Computed values

[r2SCAN ΔSCF on r2SCAN+rVV10 geometries] amorphous SiO2 with 4.1 F atoms/nm², surface F atom (bonded to Si, and to Al of the adsorbate; 0.5 Å below the adsorbate-free surface's top heavy atom) beside intact adsorbed AlMe2Cl, coverage 0.69 per nm² (remark: its lab check passed, but had no case like this; one small patch, and a learned potential made the glass; the surface is metastable, as it has a lower form; at best metastable, as a reacted form is lower): F 1s BE (vs. E_vac of the adsorbate-free surface, one-point calibration to experiment) = 694.40 eV
[r2SCAN ΔSCF on r2SCAN+rVV10 geometries] clean (-111) face of HfO2 in the monoclinic phase, Si atom (in Cl2Si; bonded to 2 Cl, and to 2 O of the surface) of the adsorbed product of the step SiCl3* → SiCl2* + Cl* (earlier: Si2Cl6 dissociates at its bond to SiCl3; SiCl3 = trichlorosilyl), coverage 0.76 per nm² (remark: its lab check passed, but had no case like this; the product may have lower forms): Si 2p3/2 BE (vs. E_vac of the adsorbate-free surface, one-point calibration to experiment) = 108.30 eV